Simulation summary

crystal	space group	case	functional	result	lab value
gahnite (ZnAl<sub>2</sub>O<sub>4</sub>)	-	-0.75% [110] uniaxial strain	HSE06	density 4.632 g/cm³; mean distance to the nearest neighbour 1.913 Å; shortest distance from Al to its first shell of neighbours 1.906 Å; longest distance from Al to its first shell of neighbours 1.915 Å; mean transverse strain 0.200 %	unstrained ZnAl2O4 (gahnite, Fd-3m): density = 4.62 g/cm³ (298 K)
orthorhombic CdMg<sub>4</sub>S<sub>2</sub>Se<sub>3</sub>	#44	-	r²SCAN	density 3.357 g/cm³; mean distance to the nearest neighbour 2.525 Å; lattice constant a 4.164 Å; lattice constant b 4.164 Å; lattice constant c 29.14 Å; mean distance from the Mg site to its 4 nearest neighbours 2.518 Å	-
cubic BaCuIn<sub>3</sub>	#221	-	r²SCAN	density 6.489 g/cm³; mean distance to the nearest neighbour 2.808 Å; lattice constant a 5.187 Å; mean distance from the Cu site to its 6 nearest neighbours 2.593 Å	-
rhombohedral Pt<sub>3</sub>Te<sub>4</sub>Se<sub>2</sub>	#146	-	r2SCAN+D3(BJ)	density 9.872 g/cm³; mean distance to the nearest neighbour 2.621 Å; lattice constant a 6.832 Å; lattice constant c 15.65 Å; mean distance from Se to its 3 nearest neighbours 2.585 Å; mean distance from Te to its 3 nearest neighbours 2.669 Å	-
monoclinic RbBr<sub>2</sub>	#12	-	r²SCAN	density 3.344 g/cm³; mean distance to the nearest neighbour 2.951 Å; lattice constant a 6.643 Å; lattice constant b 6.643 Å; lattice constant c 11.52 Å; β of the conventional cell 106.5 °	-
Ga3P2As	P3m1	-	GGA-PBEsol	density 4.573 g/cm³; mean distance to the nearest neighbour 2.369 Å; lattice constant a 3.898 Å; lattice constant c 9.548 Å; mean distance from the Ga site to its 4 nearest neighbours 2.387 Å	-
trigonal ordered Mg<sub>0.25</sub>Cd<sub>0.75</sub>Te	#156	-	r²SCAN	density 5.183 g/cm³; mean distance to the nearest neighbour 2.826 Å; lattice constant a 4.619 Å; lattice constant c 15.12 Å; mean distance from the Cd site to its 4 nearest neighbours 2.838 Å	-
cubic MgHfZn<sub>2</sub>	#225	-	r²SCAN	density 8.090 g/cm³; mean distance to the nearest neighbour 2.812 Å; lattice constant a 6.494 Å; mean distance from the Hf site to its 8 nearest neighbours 2.812 Å	-
tetragonal MnSi<sub>2</sub>	#140	-	r²SCAN	density 5.016 g/cm³; mean distance to the nearest neighbour 2.390 Å; lattice constant a 5.655 Å; lattice constant c 4.602 Å; mean distance from the Mn site to its 10 nearest neighbours 2.407 Å	MnSi2 (phase not stated): density = 5.24 g/cm³ (286 K)
PtAg5	P4/mmm	-	r²SCAN	density 12.07 g/cm³; mean distance to the nearest neighbour 2.852 Å; lattice constant a 2.863 Å; lattice constant c 12.32 Å; shortest distance from Pt to another atom 2.841 Å	-
cubic Sr<sub>3</sub>InO	#221	-	r²SCAN	density 4.642 g/cm³; mean distance to the nearest neighbour 2.817 Å; lattice constant a 5.203 Å; mean distance from the Sr site to its 2 nearest neighbours 2.601 Å	-
TiRh2Al	I4/mmm	-	r²SCAN	density 8.307 g/cm³; mean distance to the nearest neighbour 2.640 Å; lattice constant a 4.133 Å; lattice constant c 6.569 Å; mean distance from the Rh site to its 12 nearest neighbours 2.734 Å	-